DFT results

compound & symmetry & case & theory & remark & result \\
\hline
α-cristobalite SiO$_{2}$(101) slab with single (Q3) silanols at a coverage of 4.9 nm⁻² & - & C atom (in C4H11N2Sb; bonded to 2 H and N) of the adsorbed product of the step O-Sb(NMe2)2* + H → O-Sb(NMe2)(NMeCH2)* + H2 (earlier: Sb(NMe2)3 binds at O-H and loses NMe2 as HNMe2), adsorption density 0.61 nm⁻² & r2SCAN on r2SCAN+rVV10 geometries & the product may have lower forms & ground-state Bader charge of C 0.37 e; ground-state spin moment localized on C 0.35 μ_B \\
hexagonal gallium(III) nitride & - & arsenic-cadmium pair (As$_\text{N}$–Cd$_\text{Ga}$), charge +1, atom: Ga with 3 N at 1.91 to 1.95 Å and 1 As at 2.30 Å, 2.3 Å from the defect & r²SCAN & - & ground-state Bader charge of Ga 1.44 e; defect-induced change in the Bader charge on gallium -0.17 e \\
H-adsorbed GaAs(110) (θ = 17.7 H/nm², initially adsorbate-free surface) & - & 1.35 nm^2 surface supercell & r2SCAN+rVV10 & a rebuilt layer, which a real surface needn't reach; from a provisional projection & pre-modification mean ICOHP of the back bonds to Ga that survive, at surface As that becomes bonded to 1 added H -5.08 eV; final-state average ICOHP of the unbroken back bonds to Ga of surface As atoms having 1 added H neighbors -5.00 eV \\
uncovered (0001) face of cobalt & - & Zn atom (in C2H5Zn; bonded to C, and to 3 Co of the surface) of the adsorbed product of the step ZnEt2 → ZnEt* + Et*, adsorption density 1.19 nm⁻² & r2SCAN+rVV10 & the product may have lower forms & length of the Zn–C bond 1.96 angstrom; minimum Zn–Co bond distance to the substrate 2.49 angstrom; longest Zn–Co(surf) bond length 2.54 angstrom; perpendicular height above the outermost heavy atom of the adsorbate-free substrate 2.1 angstrom \\
ScAl$_{7}$N$_{8}$ (scandium aluminum nitride) & Cm, #8 & interstitial arsenic, ordered phase of the alloy & r²SCAN & - & net atomic charge of As from Bader analysis, defect charge state -1 -1.00 e \\
hydroxylated (-111) surface of monoclinic ZrO$_{2}$ with 4.5 bridging OH groups per nm² & - & surface Zr atom (bonded to 6 O, and to F of the adsorbate; 1.5 Å below the adsorbate-free surface's top heavy atom) beside intact adsorbed ClF3, adsorption density 0.75 nm⁻² & r2SCAN+rVV10 & at best metastable, as a reacted form is lower & shortest Zr–O bond 2.00 angstrom; longest Zr–O bond length 2.43 angstrom; Zr–F bond length to the adsorbate 2.15 angstrom \\
interstitial H near the Ge(001)/Al$_{2}$O$_{3}$ interface & - & 0.5 Å into the amorphous Al2O3 from interface 2, the lower (001) face of Ge against Al2O3, bonded to 1 O at charge +1, bonded to 1 O at charge -1 & HISS & one site in one model; the H stays a proton, with its electrons on the stack's own atoms; not converged with the cell's size; the same calculation in HSE06 missed its lab check & effective correlation energy U_eff at charge state 0 -2.32 eV \\
reaction Hf(cyclo[CCHCHCHCH])Cl3* → HfCl3* + cyclo[CCHCHCHCH]* on Hf/N-terminated HfN(100) & - & - & harmonic transition-state theory on r2SCAN+rVV10//rev-vdW-DF2 & the same calculation in rev-vdW-DF2 missed its lab check on barriers & log10 k$_{f}$(200 °C) in s⁻¹ -11.3; log10 k$_{f}$(300 °C) in s⁻¹ -7.0; log10 k$_{f}$(400 °C) in s⁻¹ -4.0; base-10 logarithm of the per-site reverse rate constant in s⁻¹ at 300 °C and unit coverages 4.0 \\
amorphous indium gallium zinc oxide with an atomic ratio of In:Ga:Zn = 1:3:6 & - & Zn atom (bonded to 4 O; to 3 O without the defect; 2.56 Å from the defect) at interstitial H (charge -1; as a hydroxyl; nearest metals Zn at 2.6 Å, Zn at 2.6 Å, Zn at 2.6 Å, Ga at 2.7 Å and Zn at 2.7 Å) & r²SCAN & such values missed their lab check; a learned potential made the glass; metals trap two of the electrons, and in HSE06 such forms are almost never as stable as charge +1; includes a lasting rearrangement of the glass & ⁶⁷Zn NQCC (C_Q) 18.4 MHz; EFG asymmetry parameter η 0.36 \\
second transition-state structure for breaking the Ge-O bond between Ge(OH)$_{3}$ and OGe(OH)$_{3}$ in a GeO$_{2}$ cluster model through acid hydrolysis by H$_{3}$O⁺ in aqueous solution & - & 2 further explicit waters, etchant at 1 mol/L, associative path; at this point: H transfer & ωB97M-V/SMD//B3LYP-D4 & - & Wiberg bond index of the Ge–O bond to the leaving group 0.50; partial charge on the central Ge from IAO population analysis 1.75 e; IAO charge on the leaving O -0.84 e \\
amorphous In-Ga-Zn oxide (In:Ga:Zn = 3:1:2) & - & In atom (with a share of the trapped electrons; neighbours O at 2.17, 2.18, 2.19 and 2.20 Å; H at 2.41 Å; nearest metal Ga at 2.71 Å; 2.07 Å from the defect) at an O vacancy with one H 2.3 Å away (charge -1; as H on metal; the missing O was bonded to 3 In and 1 Ga; the metals nearest to the vacant site are Ga at 1.8 Å, In at 2.1 Å, In at 2.3 Å, In at 2.7 Å and Zn at 3.0 Å) & r²SCAN & a learned potential made the glass; the structure isn't a minimum in HSE06; it may ionize in a larger cell; metals trap two of the electrons, and in HSE06 such forms are almost never as stable as charge +1 & increase in s-electron count within the atomic sphere relative to the same atom without the defect 0.10 \\
Zr at the coincidence-site interface joining Cu(001) to TiN(001) & - & Γ = 1/0.83 atoms/nm², 13:9 interface supercell, twisted by 33.7°, TiN lattice strained 1.5% and 1.5% & r²SCAN & this method missed its lab check; an idealized interface, with no sites tried inside the TiN & free-surface minus interface segregation energy per solute atom (Rice-Wang, negative = embrittling), with the solute on the Cu fracture surface 0.96 eV; change in the Griffith work of interfacial separation due to the solute (solute on the Cu fracture surface) 0.19 J/m^2 \\
uncovered (111) face of iridium & - & band of the symmetric Ir-Si stretch of SiH bonded to three Ir (one mode per cell) at the reacting site after the step SiH3* → SiH2* + H* (earlier: SiH4 dissociates at its bond to H), supercell cross-section 1.0 nm² & rev-vdW-DF2 & not checked against measurements; one H had left the Si atom beforehand, which the equation doesn't show; the product may have lower forms & infrared band strength per cell for out-of-plane polarisation 5.6 km/mol \\
Sc,H-codoped monoclinic ZrO$_{2}$ (P21/c) with Sc on 3.12% of cation sites and H on 1.56% of anion sites & - & 0 GPa, Zr$_{31}$ScO$_{63}$H quasirandom supercell, single configuration & r²SCAN & not checked against measurements & shortest pseudocubic lattice parameter 5.156 angstrom; intermediate-length cell edge in the pseudocubic setting 5.215 angstrom; largest of the three pseudocubic cell lengths 5.333 angstrom \\
substoichiometric antipolar Pbca HfO$_{2}$ missing 1.56% of its oxygen atoms, with the vacancies uncompensated & - & Hf$_{32}$O$_{63}$ cell, energetically most favorable orientation of this phase when held to the polar phase's (001) plane at 0% equibiaxial strain & r2SCAN+rVV10 & not checked against measurements & energy referenced to the polar Pca21 film -19.4 meV per formula unit \\
zinc-blende gallium(III) phosphide & - & cadmium-tellurium pair (Cd$_\text{Ga}$–Te$_\text{P}$), charge 0, atom: Cd with 3 P at 2.46 Å and 1 Te at 2.78 Å, part of the defect & r²SCAN & - & ground-state Bader charge of Cd 0.55 e \\